We ran harmonic transition-state theory on RPBE//rev-vdW-DF2 on the reaction Ru(CH3)* + O* → Ru(CH2)* + OH* on the Ru(0001) surface and found that its lg(kf/s⁻¹) at 200 °C, site-normalised, unit coverages is -5.2, its lg(kf/s⁻¹) at 300 °C, site-normalised, unit coverages is -2.3, its lg(kf/s⁻¹) at 400 °C, site-normalised, unit coverages is -0.3 and its log10 of the backward rate constant in site⁻¹ s⁻¹ at 300 °C and unit coverages is 6.4.